{"compound": "AgFeO2", "space_group": "Pna21", "experimental value": "AgFeO2 (delafossite, R-3m): density = 6.39 g/cm³ (single crystal, Berman balance in toluene)", "method": "DFT (PBE)", "density [g/cm³]": 5.77, "cohesive energy [eV/atom]": 4.25}
{"compound": "Zn2NaKSb2", "space_group": "P-3m1", "method": "DFT (r2SCAN)", "density [g/cm³]": 4.25, "energy above competing phases [meV/atom]": -2, "cohesive energy [eV/atom]": 2.13}
{"compound": "Co4SrK3O8", "space_group": "P-4", "method": "r2SCAN+U", "formation energy [eV/atom]": -1.6}
{"compound": "Sb2O9S2", "space_group": "C2", "method": "r2SCAN+rVV10", "net magnetic moment [μB/atom]": 0.0}